DFT results

At the r²SCAN+U level, CrMoO3 (space group #148) shows a shear modulus μ of 90 GPa and an elastic modulus of 236 GPa.
According to r2SCAN, Sr3PdO4 (space group #25) has a shear modulus μ of 55 GPa and an elastic modulus of 140 GPa.
At the r2SCAN level, Y2Ge2SCl (space group #129) shows a shear modulus μ of 53 GPa and an elastic modulus of 130 GPa.
At the r2SCAN level, Mn2AlO6 (space group #136) shows a shear modulus μ of 125 GPa and an elastic modulus of 320 GPa.